{"compound": "SnHgS2", "space_group": "P-3m1", "system": "(11-20) surface, 3.6 Å film", "method": "HSE06 hybrid DFT", "conduction band minimum below the vacuum level [eV]": 3.26}
{"compound": "O6SnSr2Zr", "space_group": "P2_1/c", "system": "(010) facet, 5.8 Å film", "method": "r2SCAN meta-GGA", "γ_surf [J/m²]": 1.25}
{"compound": "CdCoMnSi", "space_group": "P4mm", "system": "(110) facet, 3.9 Å film", "method": "r2SCAN+rVV10", "magnetic moment per atom [Bohr magnetons per atom]": 1.25}
{"compound": "Ga2MgTe4", "space_group": "R-3m", "method": "r2SCAN+rVV10", "remark": "doubtful: it includes the strain energy of another functional's geometry", "formation energy [eV atom⁻¹]": -0.54}
{"compound": "ordered PbSe0.5Te0.5", "space_group": "P2/m", "system": "I_Se defect (site 2 of 2), 1 in 6", "method": "r2SCAN meta-GGA", "substitution energy [eV]": 0.52}
{"compound": "orthorhombic LaO4Ta", "system": "Sb_Ta defect, 1 in 4", "method": "DFT (PBEsol)", "substitution energy [eV]": 5.32}
{"compound": "Ba6SSe5", "space_group": "C2/m", "system": "P_Se defect (site 2 of 3), 1 in 15", "method": "EV93", "cell spin magnetic moment [μB]": 1.004, "largest single-site spin moment (m_max) [μB]": 0.316}
{"compound": "CeCoSi2", "space_group": "Cmcm", "system": "Ge_Si defect (3-fold site), 1 in 16", "method": "r2SCAN meta-GGA", "substitution energy [eV]": 0.09}
{"compound": "CaSn2Te3", "space_group": "P-3m1", "system": "(11-20) facet, 8.9 Å film", "method": "DFT-LDA", "remark": "doubtful: it includes the strain energy of another functional's geometry", "γ_surf [J/m²]": 0.45}
{"compound": "YScTe3", "space_group": "P21/m", "system": "(010) surface, 6.3 Å film", "method": "HSE06 hybrid DFT", "calculated VBM–CBM gap [eV]": 1.50}
{"compound": "F5SrTi", "space_group": "C2/c", "system": "Ti_Sr[0] defect, 28-atom cell", "method": "PBEsol+DMFT", "maximum long-time d-shell magnetic moment in the paramagnetic phase [μB]": 1.972, "instantaneous d-shell moment (maximum over sites) [μB]": 2.039}
{"compound": "AuSn2Zr6", "space_group": "P31m", "system": "Sn_i[0] defect, 27-atom cell", "method": "DFT (PBEsol)", "DOS near E_F (about ±0.4 eV) [states/eV per atom]": 0.793}
{"compound": "AgAl6Sr", "space_group": "P4/mmm", "system": "V_Al[0] defect (5-fold site), 32-atom cell", "method": "HSE06 hybrid DFT", "DOS near E_F (about ±0.4 eV) [states/eV per atom]": 0.241}
{"compound": "C3GeSi2", "space_group": "Cm", "system": "Sb_Si defect (3-fold site), 1 in 12", "method": "vdW-DF3-opt2", "remark": "doubtful: it includes the strain energy of another functional's geometry", "substitution energy [eV]": 3.42}
{"compound": "AgNiTi", "space_group": "I4mm", "system": "(110) facet, 13.4 Å film", "method": "r2SCAN meta-GGA", "γ_surf [J/m²]": 1.72}
{"compound": "Ag3Pd2Pt", "space_group": "P-3m1", "system": "Pt_Ag[0] defect, 36-atom cell", "method": "r2SCAN-L", "DOS near E_F (about ±0.4 eV) [states/eV per atom]": 0.713}